Simulation summary

Crystal; System; Theory; Remark; Result
the reaction N2H4* → NH2NH* + H* on Ir(111) precovered with 2.9 CH2CHCH2 per nm²; 1.03 nm² cell; harmonic transition-state theory on rev-vdW-DF2; this method missed its lab check on clean surfaces' barriers; "log10(k_f/s⁻¹) at 200 °C 6.9; log10(k_f/s⁻¹) at 300 °C 7.8; log10(k_f/s⁻¹) at 400 °C 8.4"
reaction of adsorbed Rh(cod) with adsorbed O to give adsorbed Rh(cyclo[CH₂CH₂CHCHCH₂CHCHCH]) and adsorbed OH on Rh(100); cod: 1,5-cyclooctadiene; harmonic transition-state theory on RPBE//rev-vdW-DF2; -; "log10 of the forward rate constant in s⁻¹ at 200 °C, per site at unit coverages 1.2; log10 of the forward rate constant in s⁻¹ at 300 °C, per site at unit coverages 3.2; log10 of the forward rate constant in s⁻¹ at 400 °C, per site at unit coverages 4.6; log10 k_b (s⁻¹ per site, unit coverages) at 300 °C 7.6"
reaction Ni(tmeda)Cl* → Ni(tmeda)* + Cl* on Al-terminated Ni2Al3(10-11); tmeda: tetramethylethylenediamine; harmonic transition-state theory on r²SCAN+rVV10//rev-vdW-DF2; the same calculation in rev-vdW-DF2 missed its lab check on barriers; "log10(k_f/s⁻¹) at 200 °C 9.5; log10(k_f/s⁻¹) at 300 °C 10.1; log10(k_f/s⁻¹) at 400 °C 10.5; log10 k_b (s⁻¹ per site, unit coverages) at 300 °C 10.8"
dissociation of adsorbed CH₃NH into adsorbed CH₃N and H on the Al/Ru-terminated RuAl(110) surface; -; harmonic transition-state theory on r²SCAN+rVV10//rev-vdW-DF2; "the same calculation in rev-vdW-DF2 missed its lab check on barriers; the slab's lower magnetic state isn't used"; "log10(k_f/s⁻¹) at 200 °C 8.0; log10(k_f/s⁻¹) at 300 °C 8.9; log10(k_f/s⁻¹) at 400 °C 9.6; log10 k_b (s⁻¹ per site, unit coverages) at 300 °C -0.4"
the reaction Al(iPr-amd)* → Al* + iPr-amd* on Al/Cu-terminated θ-CuAl2(101); iPr-amd: N,N'-diisopropylacetamidinate; harmonic transition-state theory on RPBE//rev-vdW-DF2; "the saddle has no imaginary mode on a rigid slab; the surface itself rearranges"; "log10(k_f/s⁻¹) at 200 °C 3.2; log10(k_f/s⁻¹) at 300 °C 4.7; log10(k_f/s⁻¹) at 400 °C 5.7; log10 k_b (s⁻¹ per site, unit coverages) at 300 °C 11.2"
the reaction Ru(CH3)Cp(CO)2* + H* → RuCp(CO)2* + CH4* on Ru(0001) precovered with 10.1 H per nm²; 1.59 nm² cell; harmonic transition-state theory on RPBE//rev-vdW-DF2; "the search may have missed a lower arrangement of the layer; may be too fast, as any rise to the separated fragments isn't counted"; "log10 of the forward rate constant in s⁻¹ at 200 °C, per site at unit coverages 3.6; log10 of the forward rate constant in s⁻¹ at 300 °C, per site at unit coverages 5.4; log10 of the forward rate constant in s⁻¹ at 400 °C, per site at unit coverages 6.8"
*CH₃N(CH₂)CH₃ → *CH₃N(CH₂)CH₂ + *H on NiAl(100) (Al-terminated); -; harmonic transition-state theory on r²SCAN+rVV10//rev-vdW-DF2; the same calculation in rev-vdW-DF2 missed its lab check on barriers; "log10(k_f/s⁻¹) at 200 °C 2.3; log10(k_f/s⁻¹) at 300 °C 4.1; log10(k_f/s⁻¹) at 400 °C 5.4; log10 k_b (s⁻¹ per site, unit coverages) at 300 °C -2.8"
the reaction CH3CHO* → CH3CO* + H* on Al/Cu-terminated η2-CuAl(001) (axes b < c < a); -; harmonic transition-state theory on optB88-vdW//rev-vdW-DF2; the same calculation in rev-vdW-DF2 missed its lab check on barriers; "log10(k_f/s⁻¹) at 200 °C 7.1; log10(k_f/s⁻¹) at 300 °C 8.1; log10(k_f/s⁻¹) at 400 °C 8.8; log10 k_b (s⁻¹ per site, unit coverages) at 300 °C 10.2; log10 γ at 300 °C, γ = reaction probability per gas-surface collision 0.0"
SiH₃CH₃* → CH₃* + SiH₃* on tetragonal WSi₂(112) (Si-terminated) with 6.4 Br/nm² preadsorbed; supercell area of 1.24 nm²; harmonic transition-state theory on rev-vdW-DF2; "this method missed its lab check on clean surfaces' barriers; the surface itself rearranges; the layer has a lower arrangement that the search missed; the layer rearranges into a higher form than its reference, and a lower one may exist; only an estimate, as no saddle converged"; "log10(k_f/s⁻¹) at 200 °C -15.7; log10(k_f/s⁻¹) at 300 °C -11.2; log10(k_f/s⁻¹) at 400 °C -8.1"
reaction Mo((CH3)3CN)2(N(CH3)2)2* → Mo((CH3)3CN)2(CH3NCH2)(N(CH3)2)* + H* on Si-terminated tetragonal MoSi2(112) precovered with 3.6 I per nm²; supercell area of 1.65 nm²; harmonic transition-state theory on RPBE//rev-vdW-DF2; "may be too fast, as any rise to the separated fragments isn't counted; the reactant is unbound in this method, so this means little"; "log10(k_f/s⁻¹) at 200 °C -2.2; log10(k_f/s⁻¹) at 300 °C 0.5; log10(k_f/s⁻¹) at 400 °C 2.5"
dissociation of adsorbed SiH₂I₂ into SiH₂I* and I* on Si-terminated NbSi₂(101̄2) bearing 3.9 N(CH₃)₂ per nm²; supercell area of 1.53 nm²; harmonic transition-state theory on r²SCAN+rVV10//rev-vdW-DF2; "the same calculation in rev-vdW-DF2 missed its lab check on clean surfaces' barriers; an adsorbed state may be short-lived; it may split as it lands; the layer rearranges into a higher form than its reference, and a lower one may exist; only an estimate, as no saddle converged"; "log10(k_f/s⁻¹) at 200 °C 5.0; log10(k_f/s⁻¹) at 300 °C 6.3; log10(k_f/s⁻¹) at 400 °C 7.2"
the reaction MoF5* → MoF4* + F* on Si-terminated Mo3Si(110) precovered with 3.0 N(CH3)2 per nm²; 1.35 nm² cell; harmonic transition-state theory on RPBE//rev-vdW-DF2; "the layer rearranges into a higher form than its reference, and a lower one may exist; may be too fast, as any rise to the separated fragments isn't counted"; "log10(k_f/s⁻¹) at 200 °C 11.0; log10(k_f/s⁻¹) at 300 °C 11.4; log10(k_f/s⁻¹) at 400 °C 11.6; log10 of the reactive sticking coefficient at 300 °C, neglecting site blocking by the layer -0.5"